r²SCAN+rVV10 run on tetragonal TiAl3(112) on top of monoclinic Al2O3(100) finished: shortest distance across = 2.17 Å, interface dipole = 0.58 eV
r²SCAN+rVV10 run on Im-3m K(111) on P63/mmc TlInS2(0001) finished: shortest distance across = 2.96 Å, interface dipole = -0.90 eV
r²SCAN+rVV10 run on Mn5Si3-type Ti5Si3(10-10) on top of hexagonal AgCoO2(0001) finished: shortest distance across = 2.60 Å, interface dipole = -0.20 eV
r²SCAN+rVV10 run on I-4 Ni3P(100) on Pm-3m SrTiO3(100) finished: shortest distance across = 1.88 Å, interface dipole = 0.48 eV
r²SCAN+rVV10 run on tetragonal CuMnAs(001) on top of cubic LaAlO3(100) finished: shortest distance across = 2.01 Å, interface dipole = 1.09 eV
r²SCAN+rVV10 run on body-centered cubic Ra(110) on top of eulytine-type Bi4Ge3O12(110) finished: shortest distance across = 2.62 Å, interface dipole = -1.33 eV
r²SCAN+rVV10 run on P63/mmc Ti(10-11) on P4mm PbTiO3(100) finished: shortest distance across = 1.96 Å, interface dipole = 0.48 eV
r²SCAN+rVV10 run on C49 ZrSi2(001) on top of WC-type ZrTe(10-11) finished: shortest distance across = 2.62 Å, contact potential = 1.20 eV
r²SCAN+rVV10 run on cubic FeNi3(100) on top of monoclinic InTaO4(010) finished: shortest distance across = 1.95 Å, interface dipole = 0.73 eV
r²SCAN+rVV10 run on orthorhombic YSi(001) on top of cubic Sc2O3(110) finished: shortest distance across = 2.21 Å, interface dipole = 1.01 eV
r²SCAN+rVV10 run on Pm-3m TiIr3(110) on Pnma LaRhO3(100) finished: shortest distance across = 1.81 Å, interface dipole = -0.21 eV
r²SCAN+rVV10 run on hexagonal TaB2(10-11) on top of orthorhombic NiFe2O4(100) [spinel (110)] finished: shortest distance across = 1.99 Å, interface dipole = -0.91 eV